Computed values

OH-terminated α-cristobalite SiO2(101) with 4.9 single Si-OH groups per nm², band of the rock of CH3 bonded to N (mixed with the antisymmetric deformation of CH3 bonded to N; the highest in wavenumber of 3 such; one mode per cell) at the reacting site after the step O-H* + Mo(NtBu)2(NMe2)2 → O-Mo(NtBu)2(NMe2)* + HNMe2, lateral cell size 1.6 nm² by rev-vdW-DF2 (remark: such values missed their lab check in r2SCAN+rVV10; the product may have lower forms) → harmonic wavenumber 1240 cm-1
InGaZnO4 in the amorphous phase, Zn atom (bonded to 4 O; 2.95 Å from the defect) at interstitial H (charge -1; as a hydroxyl; nearest metals Ga at 2.5 Å, In at 2.7 Å, In at 2.9 Å, In at 2.9 Å and Zn at 3.0 Å) by r2SCAN meta-GGA (remark: not checked against measurements; a learned potential made the glass; it may ionize in a larger cell; metals trap two of the electrons, and in HSE06 such forms are almost never as stable as charge +1; includes a lasting rearrangement of the glass; without the cell's charged background, about 0.2 eV higher per unit of positive charge; with the core hole its sign may differ) → initial-state Zn 1s binding-energy shift (relative to its element's mean in the defect-free film) 0.03 eV, initial-state Zn 1s binding-energy shift (relative to the same atom without the defect) 0.02 eV